formula & case & functional & remark & result \\
\hline
hydroxylated α-cristobalite SiO$_{2}$(101) with 4.9 single silanols per nm² & etch step (*O)3Si(OH) + HF(g) + H2O(g) → (*O)2SiF(OH) + *OH + H2O(g) (HF breaking the Si-O back bond, with H2O as the proton's relay), 1.63 nm^2 surface supercell & transition-state theory on ωB97M-V//r²SCAN+rVV10 with a CCSD(T) cluster correction & r2SCAN+rVV10 missed its lab check on barriers & log10 of the rate constant of crossing the barrier in s⁻¹ (from the adsorbed state, 25 °C) -9.5; log10 of the rate constant of crossing the barrier in s⁻¹ (from the adsorbed state, 250 °C) -0.2; log10 of the rate constant of crossing the barrier in s⁻¹ (from the adsorbed state, 600 °C) 4.8 \\
bare InAs(110) & reaction H2S → SH* + H* (dissociative adsorption), 1.57 nm² cell & transition-state theory on RPBE//r²SCAN+rVV10 & r2SCAN+rVV10 missed its lab check on barriers & log10 of the rate constant of crossing the barrier in s⁻¹ (from the adsorbed state, 300 °C) 5.2; log10 of the rate constant of crossing the barrier in s⁻¹ (from the adsorbed state, 400 °C) 6.3 \\
hydroxylated anatase TiO$_{2}$(001), OH_t density = 4.7 nm⁻² (t = terminal) & reaction OH* + MeOH → OMe* + H2O (surface group's replacement), periodic surface cell, 1.28 nm² & transition-state theory on RPBE//r²SCAN+rVV10 & not checked against measurements & log10 of the rate constant of crossing the barrier in s⁻¹ (from the adsorbed state, 300 °C) 4.8; log10 of the rate constant of crossing the barrier in s⁻¹ (from the adsorbed state, 400 °C) 6.1 \\
hydroxylated In$_{2}$O$_{3}$ (bixbyite) (111), 3.4 bridging OH/nm^2 & reaction O-H* + MgCp2 → O-Mg(C5H5)* + CpH (first ligand exchange), periodic surface cell, 1.78 nm² & transition-state theory on rev-vdW-DF2//r²SCAN+rVV10 & r2SCAN+rVV10 missed its lab check on barriers; a higher saddle may lie on the way; a lower path may exist & log10 of the rate constant of crossing the barrier in s⁻¹ (from the adsorbed state, 100 °C) -1.5; log10 of the rate constant of crossing the barrier in s⁻¹ (from the adsorbed state, 200 °C) 1.5; log10 of the rate constant of crossing the barrier in s⁻¹ (from the adsorbed state, 300 °C) 3.4; log10 of the rate constant of crossing the barrier in s⁻¹ (from the adsorbed state, 400 °C) 4.8 \\
otherwise clean GaSb(110) & reaction C2H5* → H* + C2H4(g) (β-hydride elimination; the group's β H atom goes to a surface Sb atom that is three or more bonds from its site) at two bonded surface atoms (Ga-C2H5 and bare Sb), 1.58 nm² cell & transition-state theory on RPBE//r²SCAN+rVV10 & not checked against measurements & log10 of the rate constant of crossing the barrier in s⁻¹ (400 °C) -1.1; log10 of the rate constant of crossing the barrier in s⁻¹ (550 °C) 1.4; log10 of the rate constant of crossing the barrier in s⁻¹ (700 °C) 3.2 \\
(2×1) dimer reconstruction of silicon (100) bearing one chemisorbed hydrogen atom on each dimer atom & reaction Si-H* + Cu(hfac)(vtms) → Si-Cu(vtms)* + Hhfac (ligand exchange on a hydrogen-ended surface; vtms = vinyltrimethylsilane), slab area 1.18 nm² per cell & transition-state theory on r²SCAN+rVV10 & not checked against measurements; crowded by its periodic images; the products lie above the transition state & log10 of the rate constant of crossing the barrier in s⁻¹ (from the adsorbed state, 100 °C) 0.8; log10 of the rate constant of crossing the barrier in s⁻¹ (from the adsorbed state, 200 °C) 3.4; log10 of the rate constant of crossing the barrier in s⁻¹ (from the adsorbed state, 300 °C) 5.2; log10 of the rate constant of crossing the barrier in s⁻¹ (from the adsorbed state, 400 °C) 6.4 \\
hydroxylated α-Al$_{2}$O$_{3}$(1$\bar{1}$02) with surface densities of 4.1 nm⁻² terminal OH and 4.1 nm⁻² bridging OH & etch step *Al + *OH + HF(g) + HF(g) → *Al-F + HF(g) + H2O(g) (HF turning OH into H2O, with a second HF as the proton's relay), supercell cross-section 1.22 nm² & transition-state theory on rev-vdW-DF2//r²SCAN+rVV10 & not checked against measurements; a higher saddle may lie on the way; a lower path may exist; the products lie above the transition state; the saddle covers only a later part of the step & log10 of the rate constant of crossing the barrier in s⁻¹ (from the start of the path, 25 °C) 3.8; log10 of the rate constant of crossing the barrier in s⁻¹ (from the start of the path, 250 °C) 7.9; log10 of the rate constant of crossing the barrier in s⁻¹ (from the start of the path, 600 °C) 10.1 \\
Ru(10-10) with 9.8 O per nm² on its terrace & etch step *RuO + *O → RuO2(g) (the Ru is an adatom, and takes O from the terrace), 0.92 nm² cell & transition-state theory on rev-vdW-DF2//r²SCAN+rVV10 & not checked against measurements; another form of the site takes a further ligand with no barrier; its electronic state is in doubt; r2SCAN+rVV10's magnetism here may be an artefact; the products lie above the transition state & log10 of the rate constant of crossing the barrier in s⁻¹ (25 °C) 10.7; log10 of the rate constant of crossing the barrier in s⁻¹ (250 °C) 11.7; log10 of the rate constant of crossing the barrier in s⁻¹ (600 °C) 12.2 \\
clean (111) surface of Pd & reaction CoCp(CO)2 → Co(C5H5)(CO)* + CO* (dissociative adsorption), periodic surface cell, 1.05 nm² & transition-state theory on r²SCAN+rVV10 & this method missed its lab check on barriers; r2SCAN+rVV10's magnetism here may be an artefact & log10 of the rate constant of crossing the barrier in s⁻¹ (from the adsorbed state, 100 °C) 9.4; log10 of the rate constant of crossing the barrier in s⁻¹ (from the adsorbed state, 200 °C) 10.1; log10 of the rate constant of crossing the barrier in s⁻¹ (from the adsorbed state, 300 °C) 10.6; log10 of the rate constant of crossing the barrier in s⁻¹ (from the adsorbed state, 400 °C) 11.0 \\
(10$\bar{1}$0)-oriented AlN surface, otherwise free of adsorbates & reaction Al(CH3)2* → AlCH3* + CH3* (decomposition of an adsorbed fragment; the group's CH3 moves to a surface Al atom that is three or more bonds from its site, and its Al atom bonds to a surface N atom that is two bonds from its site) at two bonded surface atoms (Al-H and N-Al(CH3)2), slab area 1.23 nm² per cell & transition-state theory on rev-vdW-DF2//r²SCAN+rVV10 & r2SCAN+rVV10 missed its lab check on barriers & log10 of the rate constant of crossing the barrier in s⁻¹ (1100 °C) 11.9; log10 of the rate constant of crossing the barrier in s⁻¹ (1350 °C) 12.0; log10 of the rate constant of crossing the barrier in s⁻¹ (1600 °C) 12.0 \\
bare Al(111) & reaction WCl4* → WCl3* + Cl* (further dissociation; following WCl5 → WCl4* + Cl*; the grafted W is bonded to four Al of the surface), 1.10 nm² cell & transition-state theory on RPBE//r²SCAN+rVV10 & not checked against measurements; a lower path may exist; the saddle may be that of another motion & log10 of the rate constant of crossing the barrier in s⁻¹ (100 °C) 8.7; log10 of the rate constant of crossing the barrier in s⁻¹ (200 °C) 9.7; log10 of the rate constant of crossing the barrier in s⁻¹ (300 °C) 10.4; log10 of the rate constant of crossing the barrier in s⁻¹ (400 °C) 10.9 \\
clean (110) surface of AlAs & reaction Te(C2H5)2(g) → TeC2H5* + C2H5* (dissociative adsorption; TeC2H5 goes to the As atom and C2H5 to the Al atom) at two bonded surface atoms (bare Al and bare As), slab area 1.36 nm² per cell & transition-state theory on r²SCAN+rVV10 & this method missed its lab check on barriers & log10 of the rate constant of crossing the barrier in s⁻¹ (from the adsorbed state, 400 °C) 1.8; log10 of the rate constant of crossing the barrier in s⁻¹ (from the adsorbed state, 550 °C) 3.9; log10 of the rate constant of crossing the barrier in s⁻¹ (from the adsorbed state, 700 °C) 5.4 \\